Calculated properties

- aqueous species Ti(C2H5O7P2)(OH)(H2O)3⁻, octahedral, doublet, ligand bound by 2 phosphoryl O, protonated at alcohol O and phosphoryl O; ligand, in any protonation state: 1-hydroxyethane-1,1-diphosphonate: ωB97M-V/SMD//B3LYP-D4 with no outer waters lowest Ti–O_P Wiberg bond index 0.46, highest Ti–phosphoryl O Wiberg bond index to the ligand 0.48, Wiberg bond index (WBI) between Ti and the hydroxo ligand 0.90, min. Ti–O(aqua) Wiberg bond order (WBO) 0.26, maximum Ti–OH₂ Wiberg bond index 0.30